Simulation summary

LaCrGe$_{3}$ [No. 194], nonmagnetic calculation / r2SCAN meta-GGA / DOS near E$_{F}$ (about ±0.2 eV) 0.668 states/eV per atom
MnNbC$_{2}$ [No. 38] / PW91 / DOS near E$_{F}$ (about ±0.2 eV) 0.512 states/eV per atom / mean Fermi velocity ⟨v$_{F}$⟩ 3.660 10⁵ m/s / degree of spin polarisation around E$_{F}$ -30.28 % / highest spin moment of any atom 1.020 μ_B
TaMoSSe$_{3}$ [No. 156], biaxial ε$_{∥}$ = +1%, (0001) plane / PBE+D3(BJ) / DOS near E$_{F}$ (about ±0.2 eV) 0.445 states/eV per atom / strain energy per atom 2.493 meV atom⁻¹ / average in-plane normal stress (+ tensile, − compressive) 2.185 GPa
Ni$_{2}$PAsSe$_{6}$ [No. 8], biaxial ε$_{∥}$ = -1.2%, (001) plane / DFT-LDA / DOS near E$_{F}$ (about ±0.2 eV) 0.657 states/eV per atom / strain energy per atom 2.800 meV atom⁻¹ / average in-plane normal stress (+ tensile, − compressive) -1.967 GPa
Ta$_{2}$Nb$_{4}$CN$_{2}$ [No. 5] / r2SCAN meta-GGA / DOS near E$_{F}$ (about ±0.2 eV) 0.304 states/eV per atom
FeCoPt$_{2}$B$_{4}$ [No. 6] / DFT (PBE) / DOS near E$_{F}$ (about ±0.2 eV) 0.231 states/eV per atom
GaInSb$_{2}$ [No. 8] / DFT (PBE) / DOS near E$_{F}$ (about ±0.2 eV) 0.446 states/eV per atom
ZrTaC$_{2}$ [No. 123], biaxial ε$_{∥}$ = -0.8%, (001) plane / DFT (PBE) / DOS near E$_{F}$ (about ±0.2 eV) 0.285 states/eV per atom / mean Fermi velocity ⟨v$_{F}$⟩ 7.505 10⁵ m/s / strain energy per atom 3.483 meV atom⁻¹ / average in-plane normal stress (+ tensile, − compressive) -5.465 GPa
CoAg$_{3}$ [No. 187], biaxial ε$_{∥}$ = -2%, (0001) plane / RPBE / DOS near E$_{F}$ (about ±0.2 eV) 0.672 states/eV per atom / mean Fermi velocity ⟨v$_{F}$⟩ 4.736 10⁵ m/s / degree of spin polarisation around E$_{F}$ -58.68 % / highest spin moment of any atom 1.821 μ_B
MgCuNCl [No. 119] / DFT (PBE) / DOS near E$_{F}$ (about ±0.2 eV) 0.757 states/eV per atom
In [Fm-3m] / DFT (PBEsol) / DOS near E$_{F}$ (about ±0.2 eV) 0.448 states/eV per atom / mean Fermi velocity ⟨v$_{F}$⟩ 14.70 10⁵ m/s
Ta$_{4}$CN$_{2}$ [No. 139] / PW91 / DOS near E$_{F}$ (about ±0.2 eV) 0.422 states/eV per atom
HfMoN2 [P-6m2] / DFT (PBEsol) / DOS near E$_{F}$ (about ±0.2 eV) 0.616 states/eV per atom / mean Fermi velocity ⟨v$_{F}$⟩ 2.928 10⁵ m/s
D022 TaGa$_{3}$ / DFT (PBE) / DOS near E$_{F}$ (about ±0.2 eV) 0.215 states/eV per atom / mean Fermi velocity ⟨v$_{F}$⟩ 3.720 10⁵ m/s
MoRe$_{6}$Co [No. 187], biaxial ε$_{∥}$ = +1%, (11$\bar{2}$0) plane / DFT (PBEsol) (remark: doubtful: the average over energy may be far from the value at the Fermi level itself, and can even change the other way) / DOS near E$_{F}$ (about ±0.2 eV) 0.857 states/eV per atom
VSSe [No. 187], (0001) in-plane biaxial strain of +2%, no out-of-plane cell relaxation / DFT-LDA / DOS near E$_{F}$ (about ±0.2 eV) 0.674 states/eV per atom / degree of spin polarisation around E$_{F}$ -25.11 % / highest spin moment of any atom 0.815 μ_B